Calculated properties

| Formula | Symmetry | Method | Remark | Hole eff. mass (directional harmonic avg.) [m₀] |
|---|---|---|---|---|
| TlNaH2O2 | Pm | PBEsol | - | 0.760 |
| Cu2GaAlO4 | P-3m1, No. 164 | optB86b-vdW | doubtful | 7.180 |